Calculated properties

[r2SCAN+rVV10] KZr2Se4 (space group Pnma): magnetic moment = 0.00 μB per atom
[r2SCAN] (11-21) YHf2 surface (space group P6/mmm): work function Φ = 3.37 eV